Calculated properties

Ru2Al3 in I4/mmm
functional: DFT (PBEsol)
C33: 296.5 GPa
C44: 122.0 GPa
Poisson's ratio (Voigt–Reuss–Hill average): 0.252
polycrystalline longitudinal elastic wave velocity vl: 7.010 km/s
polycrystalline transverse sound velocity: 4.036 km/s
Debye temperature (elastic): 560.9 K